AlN(0001) with three NH2 and one NH3 per four surface Al atoms, reaction N-H* + Mo(C6H6)2 → N-Mo(C6H6)(C6H6·H)*, 1.00 nm² cell by r2SCAN+rVV10 (remark: the polar slab has an unscreened field) => Bader atomic charge of the N atom taking part in the reaction, at the transition state -1.63 e, Bader atomic charge of the H atom taking part in the reaction, at the transition state 0.17 e, Bader atomic charge of the Mo atom taking part in the reaction, at the transition state 1.27 e, Bader atomic charge of the C atom taking part in the reaction, at the transition state -0.20 e
dissociative electron ionisation of an isolated ZrH3(SH) molecule into ZrH3⁺, neutral SH and 2 outgoing electrons by B2GP-PLYP-D3(BJ)//ωB97X-D3(BJ) (remark: not checked against measurements) => 0 K thermochemical threshold energy 11.51 eV
a shorted capacitor of wurtzite Al0.67Sc0.33N (0001) between Al(111) electrodes, 8 cation planes thick, ordered alloy with zigzag chains of the rarer cation, fcc Al strained to fit the film, abrupt single-domain model, with 1/3 F added for each outermost cation at its top interface, polarized away from the top interface by RPBE on r2SCAN+rVV10 geometries (remark: not checked against measurements; an electrode reconstructed; an electrode reconstructed in the reference capacitor; includes any change in the interface's reconstruction) => energy change from the stoichiometric interface (relative to F2 at 0 K, uncorrected) -3.45 eV per F added
cleavage of the Mn(CO)3–OH bond in gas-phase Mn(OH)(CO)3 by PBE0-D3(BJ)//ωB97X-D3(BJ) (remark: not checked against measurements; the double hybrid and the other functionals disagree) => bond dissociation energy at 0 K 3.90 eV
Al- and Ta-codoped o-ZrO2 (Pca2₁), Al at 3.12% and Ta at 3.12% of the cation sublattice, stress-free, one quasi-random Zr30AlTaO64 cell by HSE06 (remark: not checked against measurements) => arithmetic mean of the Voigt and Reuss bulk moduli 196 GPa, arithmetic mean of the Voigt and Reuss shear moduli 103 GPa
zinc blende GaAs, I_As, charge +2, no free-carrier scattering by HSE06 (partly with r2SCAN force constants) + T-matrix and Boltzmann transport (remark: the same calculation in r2SCAN missed its lab check on dopants that give free carriers; the defect's scattering is probably a little low) => defect concentration for a 10% reduction in lattice thermal conductivity at room temperature 7.7e+18 cm⁻³, defect concentration for a 50% reduction in lattice thermal conductivity at room temperature 1.2e+20 cm⁻³
clean W(110), reaction HfCl4 → HfCl3* + Cl* at a full inhibitor layer of N,N-dimethylaniline (bound by PhNMe2 → C8H10N* + ½ H2; 2.0 per nm²), 1.48 nm² cell, gas at 10 Pa by transition-state theory on optB88-vdW//r2SCAN+rVV10 (remark: not checked against measurements; with estimated vibrations) => Arrhenius activation energy of the reaction from the adsorbed state at 250 °C 0.24 eV, decadic logarithm of the rate coefficient in s⁻¹ for reaction out of the adsorbed state at 250 °C 10.8, log10(k_rev/s⁻¹) at 250 °C 12.3, log10 of the forward rate per site in s⁻¹ at 250 °C, ignoring the reverse reaction 4.1
polar orthorhombic (Pca21) ZrO2 with Pb on 9.38% of the cation sites and compensating vacancies on 4.69% of the O sites, stress-free, one quasi-random Zr29Pb3O61 cell, single domain, axis 1 the long one and 3 along the polarization as counted from fluorite by r2SCAN (remark: not checked against measurements) => piezoelectric tensor component e33 -1.60 C/m², piezoelectric tensor component e31 -1.90 C/m², piezoelectric tensor component e32 -2.68 C/m², piezoelectric tensor component e15 -0.36 C/m², piezoelectric tensor component e24 0.60 C/m²